{"compound": "VFeRuSi", "space_group": "F-43m", "method": "r2SCAN", "avg. Bader charge (V) [e]": 1.10, "avg. Bader charge (Fe) [e]": -0.09, "avg. Bader charge (Ru) [e]": -1.07, "avg. Bader charge (Si) [e]": 0.05}
{"compound": "Ag (silver)", "space_group": "R-3m", "method": "r2SCAN", "avg. Bader charge (Ag) [e]": 0.00}
{"compound": "Cu2SnP", "space_group": "Pmmn", "method": "r2SCAN", "avg. Bader charge (Cu) [e]": 0.10, "avg. Bader charge (Sn) [e]": 0.33, "avg. Bader charge (P) [e]": -0.53}
{"compound": "YbNiGa2", "space_group": "Cmcm", "method": "r2SCAN", "avg. Bader charge (Yb) [e]": 1.37, "avg. Bader charge (Ni) [e]": -0.81, "avg. Bader charge (Ga) [e]": -0.28}
{"compound": "Y2NbRu2", "space_group": "Immm", "method": "r2SCAN", "avg. Bader charge (Y) [e]": 1.57, "avg. Bader charge (Nb) [e]": 0.31, "avg. Bader charge (Ru) [e]": -1.72}
{"compound": "Mn3Ru", "space_group": "Cmcm", "method": "r2SCAN", "avg. Bader charge (Mn) [e]": 0.35, "avg. Bader charge (Ru) [e]": -1.04}
{"compound": "Hf3TaFe8", "space_group": "R3m", "method": "r2SCAN", "avg. Bader charge (Hf) [e]": 1.35, "avg. Bader charge (Ta) [e]": 0.66, "avg. Bader charge (Fe) [e]": -0.59}
{"compound": "Cu9S8", "space_group": "Fm-3m", "method": "r2SCAN", "avg. Bader charge (Cu) [e]": 0.62, "avg. Bader charge (S) [e]": -0.69}
{"compound": "CrCoRh4Ga2", "space_group": "P4/mmm", "method": "r2SCAN", "avg. Bader charge (Cr) [e]": 1.01, "avg. Bader charge (Co) [e]": 0.43, "avg. Bader charge (Rh) [e]": -0.65, "avg. Bader charge (Ga) [e]": 0.58}
{"compound": "RbErO2", "space_group": "R-3m", "method": "r2SCAN", "avg. Bader charge (Rb) [e]": 0.81, "avg. Bader charge (Er) [e]": 2.13, "avg. Bader charge (O) [e]": -1.47}
{"compound": "Y2NiPdO6", "space_group": "C2/m", "method": "r2SCAN+U", "avg. Bader charge (Y) [e]": 2.24, "avg. Bader charge (Ni) [e]": 1.35, "avg. Bader charge (Pd) [e]": 1.44, "avg. Bader charge (O) [e]": -1.21}
{"compound": "TiPtP", "space_group": "Pnma", "method": "r2SCAN", "avg. Bader charge (Ti) [e]": 1.45, "avg. Bader charge (Pt) [e]": -0.77, "avg. Bader charge (P) [e]": -0.68}